DFT results

[r2SCAN meta-GGA] CoRhNiAl₃ in P4mm, No. 99: DOS within ~0.2 eV of EF = 0.298 states/eV per atom, electron spin polarization in an energy window around EF = 23.27 %, maximum local spin moment = 0.779 Bohr magnetons
[DFT-LDA] Ag₃Sn in P6̄m2, No. 187, pressure: 2.5 GPa: DOS within ~0.2 eV of EF = 0.263 states/eV per atom, mean Fermi speed = 12.33 10⁵ m/s
[DFT (PBEsol)] InBi in P4/nmm, No. 129, -1.2% strain applied along the [001] axis (remark: doubtful): DOS within ~0.2 eV of EF = 0.299 states/eV per atom
[r2SCAN meta-GGA] AgZn in Pm-3m, on the lattice of MnZn: DOS within ~0.2 eV of EF = 0.223 states/eV per atom, mean Fermi speed = 14.95 10⁵ m/s
[DFT (PBE)] δ′-NbN, under biaxial strain of +1% in the (0001) plane: DOS within ~0.2 eV of EF = 0.218 states/eV per atom, mean Fermi speed = 4.521 10⁵ m/s, E_strain = 4.681 meV atom⁻¹, average in-plane stress (tensile positive) = 6.710 GPa
[r2SCAN+D3(BJ)] LiO₈ in C2/m, No. 12, under biaxial strain of +2% in the (001) plane: DOS within ~0.2 eV of EF = 0.400 states/eV per atom
[DFT (PBEsol)] Hg₅SeTe₄ in I4/mmm, No. 139: DOS within ~0.2 eV of EF = 0.532 states/eV per atom
[DFT (PBEsol)] Hf₆NiSb₂ in P6̄2m, No. 189: DOS within ~0.2 eV of EF = 0.586 states/eV per atom
[revPBE+D3(BJ)] GeSb2Se4 in R-3m, +1.5% biaxial strain in the (0001) plane: DOS within ~0.2 eV of EF = 0.316 states/eV per atom
[DFT (PBEsol)] delta′-Ti₂N in I4₁/amd, No. 141, under biaxial strain of +0.75% in the (001) plane: DOS within ~0.2 eV of EF = 0.433 states/eV per atom, E_strain = 1.994 meV atom⁻¹, average in-plane stress (tensile positive) = 3.499 GPa
[DFT-LDA] TiNbAl₄ in Amm2, No. 38: DOS within ~0.2 eV of EF = 0.407 states/eV per atom
[DFT-LDA] CoAl₃ in P4/mmm, No. 123: DOS within ~0.2 eV of EF = 0.458 states/eV per atom, mean Fermi speed = 5.696 10⁵ m/s
[DFT (PBE)] NbMoS₄ in P6̄m2, No. 187: DOS within ~0.2 eV of EF = 0.433 states/eV per atom
[RPBE] WTiO₄ in Cmmm, No. 65: DOS within ~0.2 eV of EF = 0.630 states/eV per atom
[DFT-LDA] MoReSe₄ in P6̄m2, No. 187: DOS within ~0.2 eV of EF = 0.560 states/eV per atom
[DFT (PBEsol)] NbTi₃Si₃Ge in Pm, No. 6, +2% axial strain along [100] at fixed cross-section: DOS within ~0.2 eV of EF = 0.603 states/eV per atom, E_strain = 3.116 meV atom⁻¹, uniaxial normal stress (compression negative) = 3.231 GPa
[DFT (PBEsol)] HfTa₂TiSi₄ in Pmmm, No. 47, pressure: 15 GPa: DOS within ~0.2 eV of EF = 0.458 states/eV per atom
[SCAN] NbP in P6̄m2, No. 187: DOS within ~0.2 eV of EF = 0.220 states/eV per atom, mean Fermi speed = 3.475 10⁵ m/s
[GFN1-xTB (tight binding)] SnGe5Si2 in R3m: DOS within ~0.2 eV of EF = 0.052 states/eV per atom
[DFT (PBE)] BaPbZrRuO6 in P4mm: DOS within ~0.2 eV of EF = 0.317 states/eV per atom, electron spin polarization in an energy window around EF = -81.16 %, maximum local spin moment = 1.481 Bohr magnetons
[r2SCAN+rVV10] BVCSn in R3m, No. 160: DOS within ~0.2 eV of EF = 0.467 states/eV per atom, mean Fermi speed = 2.351 10⁵ m/s
[MS2] SnZnS₂ in P4mm, No. 99: DOS within ~0.2 eV of EF = 0.141 states/eV per atom
[DFT (PBEsol)] PaIr3 in Pm-3m, -2.4% biaxial strain in the (001) plane: DOS within ~0.2 eV of EF = 0.470 states/eV per atom, mean Fermi speed = 6.322 10⁵ m/s, E_strain = 30.18 meV atom⁻¹, average in-plane stress (tensile positive) = -12.77 GPa
[revPBE] rock-salt HgS: DOS within ~0.2 eV of EF = 0.398 states/eV per atom, mean Fermi speed = 4.722 10⁵ m/s, G_VRH = 22.82 GPa, aggregate Young's modulus Y (VRH) = 62.41 GPa, c44 = 21.44 GPa, aggregate shear-wave velocity VS = 1.592 km/s [lab value: HgS (cinnabar, P3121): transverse speed of sound = 1.27 km/s]
[r2SCAN meta-GGA] Ag₂NiSn in P4/nmm, No. 129: DOS within ~0.2 eV of EF = 0.397 states/eV per atom
[DFT-LDA] Zr₄AgCu in C2/m, No. 12, under biaxial strain of +2.25% in the (010) plane: DOS within ~0.2 eV of EF = 0.727 states/eV per atom
[PW91] hcp Re: DOS within ~0.2 eV of EF = 0.820 states/eV per atom
[DFT (PBEsol)] MgAg₆ in I4/mmm, No. 139, -0.5% strain applied along the [100] axis: DOS within ~0.2 eV of EF = 0.281 states/eV per atom, E_strain = 0.035 meV atom⁻¹, uniaxial normal stress (compression negative) = -0.280 GPa
[r2SCAN meta-GGA] Hf₄CN₃ in Cmmm, No. 65, under biaxial strain of +3% in the (100) plane: DOS within ~0.2 eV of EF = 0.261 states/eV per atom, average in-plane stress (tensile positive) = 15.60 GPa
[r2SCAN meta-GGA] AlCu in P4/mmm, +1% biaxial strain in the (110) plane: DOS within ~0.2 eV of EF = 0.289 states/eV per atom, mean Fermi speed = 9.471 10⁵ m/s, E_strain = 2.304 meV atom⁻¹, average in-plane stress (tensile positive) = 2.772 GPa
[TPSS] ZrSeTe in P6̄m2, No. 187: DOS within ~0.2 eV of EF = 0.423 states/eV per atom
[rev-vdW-DF2] NiZnN₂Cl₂ in Amm2, No. 38: DOS within ~0.2 eV of EF = 0.419 states/eV per atom